DFT results

At the HSE06 ΔSCF on r²SCAN+rVV10 geometries level, a surface Si atom (bonded to H and 2 Si, and to Cl of the adsorbate; 0.1 Å above the adsorbate-free surface's top heavy atom) beside adsorbed atomic Cl on Si(100)-(2×1), with one H on each dimer atom (coverage 0.85 per nm²) (remark: its lab check passed, but had no case like this; a bond of the surface opens) shows a Si 2p3/2 BE (vs. E_vac of the adsorbate-free surface, one-point calibration to experiment) of 105.13 eV and a Si 2p3/2 relative binding energy (substrate line set to zero) of 1.22 eV.